First-principles data

heavily oxygen-doped AlP (F-43m, 1.5×10²¹ dopant atoms/cm³ on 6.25% of the phosphorus sites), ordered neutral dopants, r2SCAN lattice parameters of the pristine host, site symmetry 3m, spin-orbit coupling neglected | r²SCAN (remark: not checked against measurements; other states lie between the host-like edges) | calculated change in the band gap on doping (between the host-like band edges) 0.094 eV
isolated (100)-oriented AlN film with 6 cation layers, taken from the body-centred tetragonal P42/mnm structure, indexed with a = 5.3 Å, b = 5.3 Å, c = 3.1 Å, (2×1) slab, each surface with 2 adsorbed HF per 33 Å² | one-shot HSE06 on r²SCAN+rVV10 orbitals and geometries (remark: this method missed its lab check; sensitive to the arrangement of H; the k-mesh can miss a band edge) | ionisation energy (from the bulk band edge, mean of both faces) 9.10 eV
amorphous In-Ga-Zn-O (In:Ga:Zn = 2:3:1), O atom (bonded to 2 In and 1 Ga at 1.88 to 2.04 Å), no defects, quench #5 | r²SCAN (remark: such values missed their lab check; a learned potential made the glass) | quadrupole coupling C_Q of ¹⁷O 5.29 MHz | field-gradient asymmetry η 0.34
XeF2 on 1 ML Cl-capped Si(111) (one Cl atop each top Si), molecular adsorption, coverage 0.87 nm⁻² | HSE06-D3//r²SCAN+rVV10 (remark: not checked against measurements; at best metastable, as a reacted form is lower in r2SCAN+rVV10) | adsorption energy (negative if bound) -0.22 eV